compound; symmetry; case; functional; surface formation energy [J m-2]
Mg2Au3Zn; P4/mmm; (100) surface, ending in half a plane of Au over Mg2Zn; r²SCAN; 1.2
La3FeO7(101) surface; Cmcm, orthorhombic; top layer half a plane of O, then O and O; r²SCAN; 0.8
La2Ti4O11(10-1) surface; C2/c, monoclinic; top layer O, then O and La; r²SCAN; 0.9
CaVO2(10-14) surface; R-3m, rhombohedral; top layer CaVO2, then CaVO2; r2SCAN+U; 1.0
NiAs-type RhBi; P63/mmc; (10-10) surface, ending in Bi over 2 Rh; r²SCAN; 0.8
YbSn(001) surface; P4/mmm, tetragonal; top layer half a plane of Yb, then Sn; r²SCAN; 1.1
La6Bi2Sb3Se(100) surface; C2/m, monoclinic; top layer La2BiSb, then La2SbSe; r2SCAN+rVV10; 0.7
aluminum orthovanadate (AlVO4); C222_1, orthorhombic; (110) face, top layer O, then AlVO2; r²SCAN; 0.8